Computed values

NaReO4 (Cmcm) | HSE06 | theoretical band gap 6.09 eV
Pd2LaB2C (I4/mmm) | r²SCAN | theoretical band gap 0.00 eV [experimental value: band gap = 0 eV (LuNi2B2C type, a metal, no gap)]
Ga2FeSe4 (P-42c) | r2SCAN+rVV10 | theoretical band gap 0.57 eV
Be3Rb2TeSe3 (Cc) | HSEsol | theoretical band gap 3.46 eV
BeCa2N2 (I4/mmm) | HSE06 | theoretical band gap 2.00 eV
TlAgLu2Se4 (R-3m) | r2SCAN+rVV10 | theoretical band gap 1.77 eV
BiAs3Te6 (R-3m) | HSE06 | theoretical band gap 0.40 eV
InTeBr (P21/c) | an optimally tuned hybrid with spin-orbit coupling | theoretical band gap 2.78 eV
BeCl2 (I213) | r2SCAN0 | theoretical band gap 9.08 eV
ScClO8S (Fmm2) | PBE0 | theoretical band gap 6.45 eV
NbS2Br2 (P-1) | HSE06 | theoretical band gap 2.45 eV
PbTl2NiSc5 (Cmcm) | r²SCAN | theoretical band gap 0.00 eV
Ba2PbHfO6 (R-3) | HSE06 | theoretical band gap 3.99 eV
CsBaBiSnTe5 (Cmc21) | HSE06 | theoretical band gap 0.48 eV
MnLiRbO2 (Amm2) | HSE06 | theoretical band gap 2.05 eV
RbNiSe2H (P21/m) | HSE06 | theoretical band gap 2.13 eV
Nb2TiEuN4 (P-3m1) | r²SCAN | theoretical band gap 0.00 eV
double perovskite WNiCa2O6 | r²SCAN | theoretical band gap 2.56 eV
AlNaSiS4 (I-4) | DD-r2SCANH | theoretical band gap 6.12 eV
Cd2TeSe (P3m1) | rev-vdW-DF2 | theoretical band gap 0.06 eV
MoHg2Se2 (R3m) | HSEsol | theoretical band gap 0.39 eV
Al2Hg3Te6 (C2) | HSE06 | theoretical band gap 1.29 eV
RbAuI2 (P4/mbm) | HSE06 | theoretical band gap 3.96 eV
Pt2TlSe3 (P-3m1) | HSE06 | theoretical band gap 0.53 eV